DFT results

| Crystal | System | Functional | Remark | Result |
|---|---|---|---|---|
| a-GaZnO (Ga:Zn = 1:2) | Zn atom (bonded to 4 O; 3.44 Å from the defect) at an O vacancy holding one H (charge +1; as H on metal; the missing O was bonded to 4 Zn; nearest metals Zn at 1.7 Å, Zn at 1.9 Å, Zn at 2.1 Å, Zn at 2.4 Å and Zn at 3.4 Å) | HSE06 on r2SCAN geometries | such values missed their lab check; a learned potential made the glass | nuclear quadrupole coupling constant C_Q of ⁶⁷Zn 32.2 MHz |
| a-GaZnO (Ga:Zn = 1:1) | Zn atom (bonded to 4 O; 3.65 Å from the defect) at an O vacancy holding one H (charge +1; as H on metal; the missing O was bonded to 1 Ga and 2 Zn; nearest metals Zn at 1.7 Å, Zn at 2.0 Å, Ga at 2.9 Å, Ga at 3.0 Å and Ga at 3.4 Å) | HSE06 on r2SCAN geometries | such values missed their lab check; a learned potential made the glass | nuclear quadrupole coupling constant C_Q of ⁶⁷Zn 32.5 MHz |
| a-InZnO (In:Zn = 1:5) | Zn atom (bonded to 4 O; 2.23 Å from the defect) at interstitial H (charge +1; as a hydroxyl; nearest metals Zn at 2.2 Å, Zn at 2.4 Å, Zn at 2.6 Å, Zn at 2.7 Å and In at 2.8 Å) | DFT-r2SCAN | such values missed their lab check; a learned potential made the glass | nuclear quadrupole coupling constant C_Q of ⁶⁷Zn -12.8 MHz; quadrupolar asymmetry 0.84 |
| a-In–Ga–Zn–O with cation ratio In:Ga:Zn = 1:4:1 | Zn atom (bonded to 5 O; 2.75 Å from the defect) at an O vacancy holding one H (charge -1; as H on metal; the missing O was bonded to 1 In, 2 Ga and 1 Zn; nearest metals Zn at 2.1 Å, In at 2.2 Å, Ga at 2.2 Å, Ga at 2.8 Å and Zn at 3.1 Å) | DFT-r2SCAN | such values missed their lab check; a learned potential made the glass; it may ionize in a larger cell; metals trap two of the electrons, and in HSE06 such forms are almost never as stable as charge +1 | nuclear quadrupole coupling constant C_Q of ⁶⁷Zn -13.6 MHz; quadrupolar asymmetry 0.72 |